## Al(CH₃)₂Cl* → Al(CH₃)Cl* + CH₃* on Al/Rh-terminated RhAl(110)
r2SCAN+rVV10//rev-vdW-DF2 results
remark: the same calculation in rev-vdW-DF2 missed its lab check
E_a from the adsorbed reactant: 0.02 eV
apparent activation barrier, referenced to the gas-phase reactant: -1.84 eV